diffusion of the interstitial H along the Σ5 (310)[001] symmetric tilt grain boundary in CsCl-type RuAl / GGA-PBEsol (remark: not checked against measurements) / ΔE_seg (reference: same defect in bulk RuAl, negative = segregation favored): -0.51 eV